First-principles data

Sr2P7I (P213); r2SCAN+rVV10 and r2SCAN; max. longitudinal piezo coefficient e 0.29 C/m2; maximum longitudinal piezoelectric strain coefficient 6.9 pC/N; maximum shear piezoelectric coefficient d 11.9 pC/N; absolute value of the hydrostatic piezoelectric modulus dh 0.0 pC/N; largest longitudinal piezoelectric voltage constant 63.2 mV m/N; max. thickness-mode k² 1.3 %
Cd2ZnTe2Se (Cmc21); r2SCAN+rVV10 and r2SCAN; max. longitudinal piezo coefficient e 0.17 C/m2; maximum longitudinal piezoelectric strain coefficient 3.3 pC/N; maximum shear piezoelectric coefficient d 5.6 pC/N; absolute value of the hydrostatic piezoelectric modulus dh 0.3 pC/N; largest longitudinal piezoelectric voltage constant 35.5 mV m/N; max. thickness-mode k² 0.4 %
IrPSe (Pca21); r2SCAN; max. longitudinal piezo coefficient e 0.16 C/m2; maximum longitudinal piezoelectric strain coefficient 0.6 pC/N; maximum shear piezoelectric coefficient d 1.1 pC/N; absolute value of the hydrostatic piezoelectric modulus dh 0.2 pC/N; largest longitudinal piezoelectric voltage constant 4.0 mV m/N; max. thickness-mode k² 0.0 %
Zn2In2S5 (P63mc); r2SCAN+rVV10 and r2SCAN; max. longitudinal piezo coefficient e 1.09 C/m2; maximum longitudinal piezoelectric strain coefficient 13.4 pC/N; maximum shear piezoelectric coefficient d 11.1 pC/N; absolute value of the hydrostatic piezoelectric modulus dh 9.0 pC/N; largest longitudinal piezoelectric voltage constant 105 mV m/N; max. thickness-mode k² 9.9 %
ordered MgSe0.5S0.5 (P3m1); r2SCAN; max. longitudinal piezo coefficient e 0.54 C/m2; maximum longitudinal piezoelectric strain coefficient 11.4 pC/N; maximum shear piezoelectric coefficient d 15.5 pC/N; absolute value of the hydrostatic piezoelectric modulus dh 1.1 pC/N; largest longitudinal piezoelectric voltage constant 162 mV m/N; max. thickness-mode k² 5.5 %
AlCrSbO6 (P42nm); r2SCAN+U and HSE06; max. longitudinal piezo coefficient e 0.10 C/m2; maximum longitudinal piezoelectric strain coefficient 0.4 pC/N; maximum shear piezoelectric coefficient d 0.8 pC/N; absolute value of the hydrostatic piezoelectric modulus dh 0.0 pC/N; largest longitudinal piezoelectric voltage constant 2.5 mV m/N; max. thickness-mode k² 0.0 %
stannite Cu2CoSiS4; r2SCAN and PBEsol+U; max. longitudinal piezo coefficient e 0.16 C/m2; maximum longitudinal piezoelectric strain coefficient 1.6 pC/N; maximum shear piezoelectric coefficient d 4.1 pC/N; absolute value of the hydrostatic piezoelectric modulus dh 0.0 pC/N; largest longitudinal piezoelectric voltage constant 14.5 mV m/N; max. thickness-mode k² 0.1 %
Ca7H12Cl2 (P-6); r2SCAN; max. longitudinal piezo coefficient e 0.18 C/m2; maximum longitudinal piezoelectric strain coefficient 2.5 pC/N; maximum shear piezoelectric coefficient d 5.0 pC/N; absolute value of the hydrostatic piezoelectric modulus dh 0.0 pC/N; largest longitudinal piezoelectric voltage constant 26.9 mV m/N; max. thickness-mode k² 0.4 %